Simulation summary

At the r2SCAN level, Pd7Cu (#139) shows a K_0 of 183 GPa.

At the MS-B86bl level, K2SrPbI6 (#225) shows an effective mass of electrons of 0.37 m₀.

At the LDA (VWN) level, Ba3ZnSe4 (#167) (+1.6% uniaxial strain along [0001]) shows a theoretical energy band gap of 1.7 eV.

According to MACE-MPA-0+D3(BJ) (machine-learned potential), CdHgZn4Se6 (#156) has a minimum optical phonon frequency ω_min at the Γ point (imaginary modes negative) of 17.40 1/cm.

At the PET-OMat-S (machine-learned potential) level, TiMo2SiN2 (#99) shows a ΔE_f of -0.3 eV per atom.

According to PBEsol, Cu2FeAlO4 (#164) (+3% biaxial strain in the (10-10) plane, other dimensions held) has a nearest-neighbor distance averaged over all atoms of 1.907 Å, a shortest Fe–neighbor distance in the first coordination shell of 1.946 Å and a distance from iron to the furthest atom in its first coordination sphere of 1.955 Å.

At the HSE06 level, Y3Ni4As4 (#71) shows a theoretical energy band gap of 0.0 eV.

At the HISS level, GdY3Sc4O12 (Pm) shows a net magnetic moment μ of 0.3 Bohr magnetons per atom.